Within DFT (r2SCAN), the 119Sn Mössbauer spectrum of FePd9Sn2 [P4/mmm, #123] is found to have an isomer shift against CaSnO3 or SnO2 (Sn) of 1.66 mm/s, a quadrupole splitting (Sn) of 0.02 mm/s, a field gradient Vzz (Sn) of -0.192 ×10²¹ V/m² and a field gradient's asymmetry (Sn) of 0.00.

Within r2SCAN+rVV10, Y8C3O [R-3m, #166] is found to have a mean Bader charge (Y) of 1.38 e, a mean Bader charge (C) of -2.41 e and a mean Bader charge (O) of -1.58 e.

Within r2SCAN+rVV10, La10C4I15 [P-1, #2] is found to have a states at Fermi level with spin-orbit coupling of 0.19 per eV per atom.

CaPdPt2 [R-3m, #166] was studied in DFT (r2SCAN), where its bulk modulus equals 150 GPa.

Within r2SCAN+U, K2NaPuF6 [P21/c] is found to have a site moments (Pu) of 4.37 μB.

Sn(HF2)F3 [C2/c] was studied in r2SCAN+rVV10 shifted to the HSE06 gap, where its refractive index at long wavelengths equals 1.46, its electronic permittivity equals 2.13, its refractive index at 589 nm equals 1.47, its birefringence at long wavelengths equals 0.063, its birefringence at 589 nm equals 0.065 and its Abbe number equals 78.

Within r2SCAN+rVV10 shifted to the HSE06 gap, C14H28N2O6 [P-1, #2] is found to have an onset of direct absorption at 1 per μm of 6.85 eV, a calculated onset above band gap of 0.04 eV, an onset of direct absorption at 10 per μm of 7.65 eV, a direct absorption at 589 nm of 0.00 per μm and an efficiency of an ideal solar cell 0.5 μm thick by direct absorption of 0.0 %.

Cs2Hg2CrBr4 [I4/mmm, #139] was studied in r2SCAN+rVV10, where its electron density of states mass equals 6.0 m_e, its effective density of conduction states at 300 K equals 3.7e+20 per cm³, its distance to the next conduction band of its spin equals 0.00 eV, its hole mass equals 2.2 m_e, its hole density of states mass equals 1.7 m_e and its effective density of valence states at 300 K equals 5.7e+19 per cm³.

CsAlP2O7 [P21/c] was studied in DFT (r2SCAN), where its mean Bader basin volume (Cs) equals 32.7 Å³, its mean Bader basin volume (Al) equals 3.2 Å³, its mean Bader basin volume (P) equals 2.7 Å³ and its mean Bader basin volume (O) equals 15.1 Å³.

Within r2SCAN+U, Ba2V3O8(OH) [P2_1/m, #11] is found to have a net moment of 0.0 μB per atom.

Hg2NbCl5 [I4mm, #107] was studied in r2SCAN+rVV10, where its resistivity times mean free path along worst axis equals 94.8 ×10⁻¹⁶ Ω m².

Within DFT (r2SCAN), SrLa2SnC [P4/mmm, #123] is found to have a states at the Fermi level of 0.18 per eV per atom.